DFT results

Formula & Space group & Theory & Mean Sc Bader volume [Å^3] & Mean Mg Bader volume [Å^3] & Mean Pd Bader volume [Å^3] \\
\hline
Mg3 Pd4 Sc2 & No. 164 & DFT (r2SCAN) & 11.0 & 6.5 & 28.6 \\